DFT-r2SCAN gives a 2D slab of Se2Si a ΔEf of -0.51 eV per atom.
DFT (LDA) gives rhombohedral VCo2Ni intermetallic [R-3m] (remark: doubtful: it includes the strain energy of another functional's geometry) a ΔEf of -0.26 eV per atom.